Computed values

[r²SCAN+rVV10] vacancy-compensated Mg-doped HfO2 in the antipolar Pbca structure, 3.12% Mg on cation sites, 1.56% V_O on O sites, coherent with the (111) plane of the polar phase at 0% biaxial strain, in its own most stable orientation, one SQS supercell (Hf31MgO63) (remark: not checked against measurements): calculated band gap (counting any defect levels) = 4.29 eV
[HSE06 ΔSCF on r²SCAN+rVV10 geometries] HfO2(-111) (monoclinic, hydroxylated, 2.3 terminal OH nm⁻² + 2.3 bridging OH nm⁻²), C atom (bonded to H, 2 C and Ru, and to Hf of the surface) of intact adsorbed RuCp2, areal coverage of 0.76 per square nanometer (remark: not checked against measurements): core-level C 1s binding-energy shift (relative to C bonded to H, 2 C and Ru in gaseous RuCp2) = -0.38 eV
[BEEF-vdW on rescaled rev-vdW-DF2 geometries] Pt_Al defect 5.5 Å beneath the Al-terminated (110) surface of γ-TiAl, (hkl) based on the 4-atom cell (remark: the same calculation in rev-vdW-DF2 missed its lab check on pure metals): substitution energy of Pt for Al relative to bulk Pt and bulk Al = -1.04 eV
[PBEsol] wurtzite GaN with Mg on 12.5% of the cation sites and Ge on 12.5% of the cation sites, stress-free, one quasi-random Ga36Mg6Ge6N48 cell, single domain (remark: not checked against measurements): piezoelectric stress coefficient e33 = 0.83 C m⁻², piezoelectric stress coefficient e31 = -0.43 C m⁻², piezoelectric stress coefficient e15 = -0.30 C m⁻², piezoelectric modulus e31,f of a laterally clamped film = -0.65 C m⁻²
[ωB97M-V/SMD//B3LYP-D4] second intermediate in the aqueous cleavage of the Hf-O bond of HfF3-OSi(OH)3 (a cluster model of a silicate of Hf) by F⁻, 3 further explicit waters, etchant at 1 mol/L, a path on which the metal first binds the new group; at this point: with the bond whole and a new group other than water on the metal: Hf–O(leaving group) Wiberg bond index = 0.31, IAO charge on the central Hf atom = 1.86 e, IAO atomic charge on the departing O atom = -0.87 e
[HISS] O vacancy near the SiO2/strained-Si0.5Ge0.5(001) interface, strain set by Si, 0.7 Å from interface 2 in a-SiO2, coordinated by 2 Si (remark: one site in one model; one charge is only metastable; includes a wider rearrangement of the stack; the carrier is trapped on other atoms nearby; not converged with the cell's size; the same calculation in HSE06 missed its lab check): Et − Ev (0/-2), Si0.5Ge0.5 = 1.95 eV, Et − Ev (-1/-2), Si0.5Ge0.5 = 1.29 eV
[r²SCAN ΔSCF on r²SCAN+rVV10 geometries] pristine (0001) facet of β-phase Si3N4, O atom (bonded to C, and to Si of the surface) of intact adsorbed CO, areal coverage of 0.67 per square nanometer (remark: its lab check passed, but had no case like this; the surface is metastable, as it has a lower form; less sure, as electrons probably drifted into a level that the hole pulls down): binding energy Eb of the oxygen 1s level with respect to the vacuum level of the surface without adsorbates (calibrated to one measured line) = 538.52 eV
[RPBE ΔSCF on r²SCAN+rVV10 geometries] uncovered (110) face of tungsten, surface W atom (bonded to 10 W, and to Si and Cl of the adsorbate; 0.1 Å above the adsorbate-free surface's top heavy atom; one of 2 alike) beside reacted SiH2Cl2 (split into SiH2 (on W) and 2 × Cl (on W)), areal coverage of 0.88 per square nanometer (remark: its lab check passed, but had no case like this; other products may be lower): EB(W 4f7/2) (EF = 0, calibrated to one experimental line) = 31.30 eV, W 4f7/2 chemical shift referenced to the substrate's own W 4f7/2 line = -0.09 eV
[rev-vdW-DF2] Al(N(CH3)2)(ads) → Al(ads) + N(CH3)2(ads) on Mo(111): stretched Al-N bond length in the TS geometry (bond breaking) = 2.64 Å, modulus of the imaginary harmonic frequency of the transition structure on a rigid slab = 126 cm-1, net Bader charge on the adsorbate in the activated complex = 0.07 e, change in forward activation energy on including zero-point energy = -0.04 eV
[LAK on r²SCAN geometries] amorphous In-Ga-Zn-O (In:Ga:Zn = 3:1:1), O atom (bonded to 1 In and 2 Ga; 2.23 Å from the defect) at an O vacancy (charge +2; the missing O was bonded to 3 In and 1 Ga; nearest metals Ga at 2.1 Å, In at 2.5 Å, In at 2.5 Å, In at 2.7 Å and In at 3.3 Å) (remark: such values missed their lab check; a learned potential made the glass): ¹⁷O C_Q = 5.74 MHz
[r²SCAN with semicore states] InGaZnO4 (amorphous), Ga atom (bonded to 4 O at 1.79 to 1.88 Å), non-defective cell, melt-quench realization 5 (remark: such values missed their lab check; a learned potential made the glass): ⁷¹Ga quadrupolar coupling constant C_Q = 21.0 MHz
[binary-encounter-Bethe (BEB) theory on Hartree-Fock orbitals with an ωB97M-V threshold] gaseous BiMe3, name: trimethylbismuth (remark: not checked against measurements): electron-impact total ionization cross section (TICS) at 70 eV = 14.1 Å², electron-impact total ionization cross section (TICS) at 100 eV = 13.3 Å², electron-impact total ionization cross section (TICS) at 200 eV = 10.1 Å², electron-impact total ionization cross section (TICS) at 500 eV = 5.71 Å², electron-impact total ionization cross section (TICS) at 1000 eV = 3.41 Å²
[RPBE//rev-vdW-DF2] C–C bond cleavage in star-shaped C4* to give CCC* + C* on the Al-terminated Al3Ti(110) surface, star-C4: three bare carbon atoms around a fourth: activation barrier relative to the adsorbed reactant = 0.78 eV
[PBEsol on r²SCAN geometries] BN (F-43m), coherent twin boundary on (111), a rotation twin, under 3% tensile strain along the plane's normal, counting the work against that constant stress: change in electron potential energy across the fault in the direction of the cation face = 0.035 eV
[HSE06 on r²SCAN+rVV10 geometries] antipolar orthorhombic (Pbca) HfO2 with Y on 3.12% of the cation sites and Nb on 3.12% of the cation sites, stress-free, one quasi-random Hf30YNbO64 cell (remark: not checked against measurements): ΔE_HOMO relative to the polar Pca2_1 phase, aligned at the anions = -0.13 eV, CBM position referenced to the CBM of the polar Pca21 phase, using anion alignment = -0.03 eV
[scalar-relativistic r²SCAN] germanium–xenon neutral-atom pair in isolation, spin-polarized (unrestricted), lowest state found: N↑ − N↓ at 0.9 Å separation = 2, N↑ − N↓ at 1 Å separation = 2, N↑ − N↓ at 1.1 Å separation = 2, N↑ − N↓ at 1.2 Å separation = 2, N↑ − N↓ at 1.3 Å separation = 2, N↑ − N↓ at 1.4 Å separation = 2
[PBEsol] fcc Ni, substitutional Au impurity: solute local moment = 0.0 μ_B, ΔM_tot (defective minus pristine cell) = -1.1 μ_B
[PBEsol (partly with r²SCAN force constants) + T-matrix and Boltzmann transport] α-Al2O3 (No. 167), Fe-on-Al substitution, defect density 1e20 cm-3, +2 charge state, 3 unpaired spins, electron-phonon scattering not included (remark: the same calculation in r2SCAN missed its lab check on dopants that give free carriers; the defect's scattering is probably a little low; leaves out scattering by the defect's spin or reorientation): phonon thermal conductivity normal to the c-axis at 300 K = 30.9 W/(m·K), lattice thermal conductivity along the c axis at 300 K = 31.5 W/(m·K)
[r2SCAN] wurtzite BeO (P63mc), vacancy of Be next to interstitial H, charge -1, atom: O with 1 H at 1.00 Å and 3 Be at 1.68 Å, 1.0 Å from the defect: ground-state Bader charge of O = -1.61 e, defect-induced change in the Bader charge on oxygen = 0.11 e
[r²SCAN+rVV10] clean (0001) facet of Ru, reaction Ru(EtCp)(NC4H4) → Ru(EtCp)* + NC4H4* (Ru(EtCp)(NC4H4) = (ethylcyclopentadienyl)(pyrrolyl)ruthenium) at a full inhibitor layer of acetic acid (bound by AcOH → C2H3O2* + ½ H2; 7.6 per nm²), 1.57 nm² periodic slab model (remark: not checked against measurements; a structure isn't fully relaxed; a surface atom is drawn up, over an unknown barrier; from a constrained structure, not a true saddle; its electronic state is in doubt; the inhibitors move aside, over an unknown barrier): TS energy relative to separated reactants = 7.53 eV, activation energy from the adsorbed state = 8.07 eV, inhibitor-induced shift in transition-state energy (inhibited minus uninhibited surface, each at its best site) = 11.12 eV
[PBEsol] perovskite SrTiO3 with 1 Ti vacancy and 2 O vacancies in 4 formula units, lowest arrangement found, stress-free, space group P1, pseudocubic axes a ≤ b ≤ c (remark: not checked against measurements; functionals disagree on whether it's polar; omits the quantum motion that keeps real SrTiO3 non-polar; includes local shifts around the defects): average Ti polar off-centering along a = 0.124 Å, b component of the average Ti polar displacement = 0.047 Å, average polar shift of Ti in the c direction = 0.039 Å
[HSE06] V_O defect in the interface region of a-Al2O3 on a-InGa3Zn2O8, 4.0 Å from interface 2 in a-Al2O3, coordinated by 3 Al (remark: one site in one model; one charge is only metastable; the defect moves or rebonds away from this site; a lower structure may be missing; this method missed its lab check; includes rebonding): total mass-weighted displacement, +2/0 = 18.4 amu^½ Å
[ωB97M-V//r²SCAN+rVV10] AlMe2Cl adsorbed on fluorinated wurtzite ZnO(10-10), with 11.9 F per nm², molecular adsorbate, areal density 0.75 nm⁻² (remark: not checked against measurements; counts from the monomer, though the vapour can be largely dimers; the surface is metastable, as it has a lower form; at best metastable, as a reacted form is lower in r2SCAN+rVV10; a bond of the surface opens): E_slab+ads − E_slab − E_ads,free = -1.99 eV
[PBEsol + Boltzmann transport with a constant mean free path] ZrCu4Ag (F-43m), r2SCAN structure (remark: not checked against measurements): [ρ(B) − ρ(0)]/ρ(0) (orbital, B ⊥ J, mean of three axes, Bλ = 100 T nm) = 0.83 %, [ρ(B) − ρ(0)]/ρ(0) (orbital, B ⊥ J, mean of three axes, Bλ = 1000 T nm) = 30 %, longitudinal orbital magnetoresistance Δρ/ρ at Bℓ = 100 T nm, averaged over three axes = 0.47 %, longitudinal orbital magnetoresistance Δρ/ρ at Bℓ = 1000 T nm, averaged over three axes = 10 %